Computed values

Crystal; Symmetry; Method; Shear modulus [GPa]; Young's modulus E [GPa]
Y3VC2N2; P63/mmc; DFT (r2SCAN); 127; 307
Fe3GaO6; Ima2; r²SCAN+U; 72; 189